First-principles data

HSE06 gives kyanite (Al2SiO5) [P-1, no. 2] a calculated band gap Eg of 7.7 eV. Experimentally, Al2SiO5 (P-1) has a band gap of 9.4 eV (kyanite, 300 K, normal-incidence specular reflectance). r2SCAN predicts that Ta4Ru5Rh [C2/m, no. 12] has a calculated band gap Eg of 0.0 eV. r2SCAN gives BaSrZn2In2 [P-3m1, no. 164] a calculated band gap Eg of 0.0 eV. HSE06 predicts that K3Sc(BO3)2 [P-3m1, no. 164] has a calculated band gap Eg of 4.5 eV. HSE06 gives Rb2HgF8 [C2/m, no. 12] a calculated band gap Eg of 2.4 eV. HSE06 predicts that MnV2Br6 [C2/m, no. 12] has a calculated band gap Eg of 3.6 eV. HSE06 predicts that K3SrNp2O9 [P-3m1, no. 164] has a calculated band gap Eg of 2.4 eV. HSE06 gives C12H13NO3S [P2_1, no. 4] a calculated band gap Eg of 4.9 eV.